With DFT-PBEsol, we obtain for CrB-type strontium monosilicide (Cmcm) an electronic DOS in a window of about ±0.2 eV centered on the Fermi energy of 0.394 states/eV per atom and an avg. Fermi velocity v_F of 3.834 10⁵ m/s. Calculations on orthorhombic HfTa₂C₃ (Immm) with DFT-PBE yield an electronic DOS in a window of about ±0.2 eV centered on the Fermi energy of 0.281 states/eV per atom. Calculations on the (11-20) surface of FeNiAs4 (R-3m) (8.2 Å film) with rSCAN (remark: doubtful) yield an electronic DOS in a window of about ±0.2 eV centered on the Fermi energy of 0.529 states/eV per atom. Calculations on D019 yttrium trialuminide with DFT-r2SCAN yield an electronic DOS in a window of about ±0.2 eV centered on the Fermi energy of 0.311 states/eV per atom. With DFT-PBEsol, we obtain for tetragonal FeCo₂(001) (I4/mmm) (t_film = 15.9 Å) an electronic DOS in a window of about ±0.2 eV centered on the Fermi energy of 1.113 states/eV per atom, a spin polarization near the Fermi level of -66.20 % and a largest single-site spin moment (m_max) of 2.547 μ_B. With DFT-r2SCAN, we obtain for orthorhombic CoNiSi₂(010) (Pmn2₁) (t_film = 10.4 Å) an electronic DOS in a window of about ±0.2 eV centered on the Fermi energy of 0.663 states/eV per atom. With DFT-PBEsol, we obtain for orthorhombic scandium monogermanide(001) (Cmcm) (t_film = 9.3 Å) an electronic DOS in a window of about ±0.2 eV centered on the Fermi energy of 0.490 states/eV per atom. With DFT-r2SCAN, we obtain for orthorhombic ScPdZn (Cmcm) an electronic DOS in a window of about ±0.2 eV centered on the Fermi energy of 0.563 states/eV per atom. Calculations on a (111) film of Au (about 7 Å thick, with Cu for the outermost Au) with DFT (LDA) yield an electronic DOS in a window of about ±0.2 eV centered on the Fermi energy of 0.346 states/eV per atom. Calculations on cubic PdMg₃(111) (Pm3̄m) (t_film = 7.2 Å) with DFT (LDA) (remark: doubtful) yield an electronic DOS in a window of about ±0.2 eV centered on the Fermi energy of 0.515 states/eV per atom. With DFT-PBEsol, we obtain for the (010) surface of GaAlSb2 (Cm) (8.3 Å film) an electronic DOS in a window of about ±0.2 eV centered on the Fermi energy of 0.422 states/eV per atom. Calculations on fct iron platinum(110) (t_film = 5.7 Å) with WC yield an electronic DOS in a window of about ±0.2 eV centered on the Fermi energy of 1.020 states/eV per atom, a spin polarization near the Fermi level of -44.91 % and a largest single-site spin moment (m_max) of 3.117 μ_B. Calculations on a 2D slab of monoclinic TaNbS₂Se₂ (C2/m) (1 layer thick) with DFT (LDA) yield an electronic DOS in a window of about ±0.2 eV centered on the Fermi energy of 0.543 states/eV per atom. With DFT-r2SCAN, we obtain for the (001) surface of WGeSi (Cmcm) (11.6 Å film) an electronic DOS in a window of about ±0.2 eV centered on the Fermi energy of 0.559 states/eV per atom. Calculations on a 2D slab of trigonal nickel gallium sulfide (P3̄m1) (2 monolayers) with vdW-DF-cx (remark: doubtful: the smearing may have much effect on the result) yield an electronic DOS in a window of about ±0.2 eV centered on the Fermi energy of 0.486 states/eV per atom, a spin polarization near the Fermi level of -24.26 % and a largest single-site spin moment (m_max) of 0.966 μ_B. Calculations on orthorhombic HfMoN₂(100) (Pnnm) (t_film = 7.5 Å) with DFT (LDA) yield an electronic DOS in a window of about ±0.2 eV centered on the Fermi energy of 0.700 states/eV per atom.